formula  symmetry  case  functional  remark  quadrupole coupling eQVzz/h of ¹¹⁵In [MHz]  field-gradient asymmetry η  net spin on the atom (in its Voronoi cell) [electrons]  net s spin on the atom (in its PAW sphere) [electrons]  net p spin on the atom (in its PAW sphere) [electrons]  net d spin on the atom (in its PAW sphere) [electrons]
bixbyite In2O3  Ia-3  Mg on In's site, charge +1, spin 1, on the In site with 6 O at a mean 2.19 Å, about C1 symmetry, nucleus: In with 5 O at 2.08 to 2.20 Å, 2.53 Å from the atom with the most spin  hybrid DFT (HSE06)  a lower, rearranged state exists  -137  0.65  -0.006  -0.010  -0.009  0.009